{"compound": "bilayer of GaSe-type GaInS2 (S-In-Ga-S from the bottom) on PtSe2 in AbC BccB stacking", "system": "sites lettered from the bottom, anions in capitals, strained to a common lattice", "method": "optB86b-vdW", "remark": "not checked against measurements", "dipole potential step (upper vacuum relative to lower vacuum) [mV]": 348.0, "frequency of the shearing vibration between rigid layers [cm^-1]": 13.4, "ω_LBM (rigid layers) [cm^-1]": 27.4}
{"compound": "an antiparallel bilayer of GeI2 in AbC AcB stacking", "system": "sites lettered from the bottom, anions in capitals", "method": "HSE06-D3(BJ) on r2SCAN+rVV10 geometries", "remark": "not checked against measurements", "dipole potential step (upper vacuum relative to lower vacuum) [mV]": 5.1}
{"compound": "a bilayer of GaSe-type Ga2SSe (Se-Ga-Ga-S from the bottom) on SnS2 in AbC BaaB stacking", "system": "sites lettered from the bottom, anions in capitals, strained to a common lattice", "method": "rev-vdW-DF2", "remark": "not checked against measurements", "dipole potential step (upper vacuum relative to lower vacuum) [mV]": -198.3, "frequency of the shearing vibration between rigid layers [cm^-1]": 15.4, "ω_LBM (rigid layers) [cm^-1]": 29.0}
{"compound": "bilayer of CdI2-type ZnBr2 on HfSe2 with parallel layers in AbC/AbC stacking", "system": "sites lettered from the bottom, anions in capitals, strained to a common lattice", "method": "HSE06-D3(BJ) on r2SCAN+rVV10 geometries", "remark": "not checked against measurements", "dipole potential step (upper vacuum relative to lower vacuum) [mV]": 72.3}
{"compound": "AbA BcB-stacked Janus bilayer WSSe (S-W-Se/Se-W-S)", "system": "at +2% biaxial strain, sites lettered from the bottom, anions in capitals", "method": "optB86b-vdW", "remark": "not checked against measurements", "dipole potential step (upper vacuum relative to lower vacuum) [mV]": -45.1, "frequency of the shearing vibration between rigid layers [cm^-1]": 15.5, "ω_LBM (rigid layers) [cm^-1]": 26.6, "EVB(K) − E_(VB−1)(K) [meV]": 55, "change in average atomic-site electrostatic potential from the bottom layer to the top layer [mV]": -43.6}
{"compound": "a 4-layer stack of GaSe in AbbA CaaC BccB CbbC stacking", "system": "sites lettered from the bottom, anions in capitals", "method": "HSE06-D3(BJ) on r2SCAN+rVV10 geometries", "remark": "not checked against measurements", "dipole potential step (upper vacuum relative to lower vacuum) [mV]": 31.0, "out-of-plane 2D polarization (positive upward) [pC/m]": 0.274}
{"compound": "AbC AcB-stacked SnSSe on PtSe2, with SnSSe ordered S-Sn-Se from the bottom", "system": "sites lettered from the bottom, anions in capitals, strained to a common lattice", "method": "rev-vdW-DF2", "remark": "not checked against measurements; rough, as the gap is nearly or fully closed", "dipole potential step (upper vacuum relative to lower vacuum) [mV]": 428.9, "frequency of the shearing vibration between rigid layers [cm^-1]": 16.1, "ω_LBM (rigid layers) [cm^-1]": 25.4}
{"compound": "3-layer stack of α-In2Se3-type Ga2Se3 (fourfold side up) in AcBbA BaCcB CbAaC stacking", "system": "sites lettered from the bottom, anions in capitals", "method": "rev-vdW-DF2", "remark": "not checked against measurements; rough, as the gap is nearly or fully closed", "dipole potential step (upper vacuum relative to lower vacuum) [mV]": 2083.1, "out-of-plane 2D polarization (positive upward) [pC/m]": 18.444}
{"compound": "bilayer of GaSe-type Ga2SSe (Se-Ga-Ga-S from the bottom) on PtSe2 midway between AbC AccA and AbC BaaB stacking", "system": "sites lettered from the bottom, anions in capitals, strained to a common lattice", "method": "optB86b-vdW", "remark": "not checked against measurements", "dipole potential step (upper vacuum relative to lower vacuum) [mV]": -101.8}
{"compound": "bilayer of GaSe-type Ga2SSe (Se-Ga-Ga-S from the bottom) on HfS2 in AbC CaaC stacking", "system": "sites lettered from the bottom, anions in capitals, strained to a common lattice", "method": "rev-vdW-DF2", "remark": "not checked against measurements", "dipole potential step (upper vacuum relative to lower vacuum) [mV]": -133.9}